Computed values

When GeTe<sub>4</sub>Zn<sub>2</sub> (I-4, no. 82) is calculated with r²SCAN, the volumetric mass density is 5.59 g/cc, the energy above the lowest-energy combination of other phases is 15 meV per atom and the atomization energy per atom is 2.60 eV atom⁻¹.